First-principles data

| crystal | space group | method | result |
|---|---|---|---|
| Be15CdGe16P32 | P-4 | HSE | density 3.52 g/cm³; energy above competing phases 11 meV/atom |
| LuY₃₅Mo₆O₇₂ | P1, no. 1 | r²SCAN | density 5.43 g/cm³; energy above competing phases 1 meV/atom; cohesive energy 6.95 eV/atom |
| Sr₃AgO₄ | Pm3̄m, no. 221 | r²SCAN | density 5.62 g/cm³; energy above competing phases 84 meV/atom; cohesive energy 4.68 eV/atom; states at Fermi level 0.21 per eV per atom |
| MgSc₇Cr₈Te₈O₄₈ | P1̄, no. 2 | r²SCAN+U | density 5.26 g/cm³; energy above competing phases 28 meV/atom; states at Fermi level 0.20 per eV per atom |
| MnCo₅Al₆ | Cmmm, no. 65 | r²SCAN | density 6.03 g/cm³; energy above competing phases 33 meV/atom; cohesive energy 4.50 eV/atom; states at Fermi level 0.24 per eV per atom |
| YNi₂Ga₅ | Immm, no. 71 | r²SCAN | density 7.22 g/cm³; energy above competing phases 49 meV/atom; cohesive energy 3.96 eV/atom; states at Fermi level 0.28 per eV per atom |
| LiMo2O4 | Imma | r²SCAN+U+rVV10 | density 5.32 g/cm³; energy above competing phases 45 meV/atom |
| ZrMoN | P4/nmm | OFR2 | density 8.36 g/cm³; states at Fermi level 0.41 per eV per atom |
| CaLa₂Sb₂ | I4/mmm, no. 139 | r²SCAN | density 5.54 g/cm³; energy above competing phases 31 meV/atom; cohesive energy 4.24 eV/atom; states at Fermi level 0.52 per eV per atom |
| BaV₂O₆ | C222, no. 21 | r²SCAN+rVV10 | density 3.99 g/cm³; energy above competing phases -9 meV/atom; cohesive energy 6.09 eV/atom |
| KNdTe2 | R-3m | r²SCAN+rVV10 | density 4.92 g/cm³; energy above competing phases -135 meV/atom |
| NaSr₂ | I4/mmm, no. 139 | r²SCAN | density 2.19 g/cm³; energy above competing phases 18 meV/atom; states at Fermi level 0.75 per eV per atom |
| BaCuBi | P6₃/mmc, no. 194 | r²SCAN+rVV10 | density 7.48 g/cm³; energy above competing phases 60 meV/atom; cohesive energy 3.63 eV/atom; states at Fermi level 0.03 per eV per atom |
| Ag₁₆Hg₈CrSn₇Se₃₂ | Cm, no. 8 | r²SCAN+rVV10 | density 6.40 g/cm³; energy above competing phases 34 meV/atom; cohesive energy 2.93 eV/atom; states at Fermi level 0.00 per eV per atom |
| Cu2HgGeSe2S2 | C2 | r²SCAN | density 6.01 g/cm³; energy above competing phases 19 meV/atom; cohesive energy 3.22 eV/atom |
| wolframite-type ScTaO4 | P2/c | r²SCAN | density 6.89 g/cm³; energy above competing phases -72 meV/atom; cohesive energy 7.35 eV/atom |